Simulation summary

Cs₂AgPbBr₃Cl₃ [Fmm2] / r²SCAN (remark: doubtful: the cell and its end members may not have kept one structure) / mixing enthalpy with respect to I4/m Cs₂AgPbCl₆ and I4/m Cs₂AgPbBr₆ 4.611 meV atom⁻¹